We ran r2SCAN on the yttrium copper zinc germanide Y2Cu3ZnGe4 (No. 115) and found that its interband ε2 (3 eV) is 16 and its interband ε2 (5 eV) is 8.7. We ran r2SCAN on Ti3Ir3Ge2Si (No. 189) and found that its interband ε2 (0.5 eV) is 51, its interband ε2 (0.75 eV) is 36, its interband ε2 (1 eV) is 25, its interband ε2 (1.25 eV) is 25, its interband ε2 (1.5 eV) is 24 and its interband ε2 (2 eV) is 24. When intermetallic Hf3Pd12Cu (No. 123) is calculated with r2SCAN, the interband ε2 (3 eV) is 19 and the interband ε2 (5 eV) is 7.4. When HfZr2NiRu2Al3 (No. 38) is calculated with r2SCAN, the interband ε2 (0.5 eV) is 60, the interband ε2 (0.75 eV) is 45, the interband ε2 (1 eV) is 32, the interband ε2 (1.25 eV) is 33, the interband ε2 (1.5 eV) is 39 and the interband ε2 (2 eV) is 23. When intermetallic Ca3AgAu2 (No. 123) is calculated with r2SCAN, the interband ε2 (3 eV) is 5.0 and the interband ε2 (5 eV) is 4.9. When Zr2TiIr2In3 (Amm2) is calculated with r2SCAN, the interband ε2 (0.5 eV) is 37, the interband ε2 (0.75 eV) is 63, the interband ε2 (1 eV) is 52, the interband ε2 (1.25 eV) is 42, the interband ε2 (1.5 eV) is 37 and the interband ε2 (2 eV) is 29. When the gold arsenide Au7As (No. 225) is calculated with r2SCAN, the interband ε2 (0.5 eV) is 52, the interband ε2 (0.75 eV) is 68, the interband ε2 (1 eV) is 60, the interband ε2 (1.25 eV) is 38, the interband ε2 (1.5 eV) is 30 and the interband ε2 (2 eV) is 17. We ran r2SCAN on LaSeS (No. 139) and found that its interband ε2 (0.5 eV) is 1.1, its interband ε2 (0.75 eV) is 1.3, its interband ε2 (1 eV) is 6.4, its interband ε2 (1.25 eV) is 2.1, its interband ε2 (1.5 eV) is 1.2 and its interband ε2 (2 eV) is 1.2. We ran r2SCAN on intermetallic YIrIn4 (No. 63) and found that its interband ε2 (0.5 eV) is 60, its interband ε2 (0.75 eV) is 39, its interband ε2 (1 eV) is 30, its interband ε2 (1.25 eV) is 29, its interband ε2 (1.5 eV) is 27 and its interband ε2 (2 eV) is 22. We ran r2SCAN on Y8C3NSe4 (No. 166) and found that its interband ε2 (0.5 eV) is 0.29, its interband ε2 (0.75 eV) is 0.09, its interband ε2 (1 eV) is 0.04, its interband ε2 (1.25 eV) is 0.13, its interband ε2 (1.5 eV) is 1.3 and its interband ε2 (2 eV) is 5.9. When Mg6IrBi2 (Immm) is calculated with r2SCAN+rVV10, the interband ε2 (0.5 eV) is 46, the interband ε2 (0.75 eV) is 20, the interband ε2 (1 eV) is 10, the interband ε2 (1.25 eV) is 12, the interband ε2 (1.5 eV) is 12 and the interband ε2 (2 eV) is 6.4. We ran r2SCAN on Sr5Mg4Al (P4/mmm) and found that its interband ε2 (3 eV) is 5.1 and its interband ε2 (5 eV) is 1.9.